Calculated properties

When AlMe3 adsorbed on α-quartz SiO2(10-10) with 7.6 vicinal silanols per nm² (molecular adsorption, coverage 0.76 nm⁻²) is calculated with HSE06-D3//r2SCAN+rVV10 (remark: the same calculation in r2SCAN+rVV10 missed its lab check), the adsorption energy relative to ½ Al2Me6 is -0.62 eV.